First-principles data

compound; functional; remark; result
junction between CdS₀.₅₆₂₅Te₀.₄₃₇₅ and GaSb, coherently strained to (110)-oriented GaSb; HSE06 with spin–orbit coupling; this method failed a lab check: barrier for electrons; ΔE_c (GaSb relative to CdS₀.₅₆₂₅Te₀.₄₃₇₅) 0.441 eV
junction between GaAs₀.₅Sb₀.₅ and In₀.₅Ga₀.₅As, coherently strained to (001)-oriented In₀.₉₃₇₅Ga₀.₀₆₂₅P; HSE06 with spin–orbit coupling; -; "ΔE_c (In₀.₅Ga₀.₅As relative to GaAs₀.₅Sb₀.₅) -0.463 eV; ΔE_v (GaAs₀.₅Sb₀.₅ relative to In₀.₅Ga₀.₅As) 0.384 eV; calculated E_g(GaAs₀.₅Sb₀.₅) 0.765 eV; calculated E_g(In₀.₅Ga₀.₅As) 0.687 eV"